DFT results

Q: What does r²SCAN+rVV10 give for Mo(CO)6 adsorbed on a full inhibitor layer of methanesulfonic acid (bound by MeSO3H + OH* → CH3SO3* + H2O; 3.4 per nm²) on non-crystalline SiO2 with 4.1 surface OH groups per square nanometer (1.45 nm² surface unit cell) (remark: not checked against measurements; one patch of a glass that a learned potential made; the slab has a lower form)?
A: The molecular adsorption energy (negative if bound) is -0.63 eV.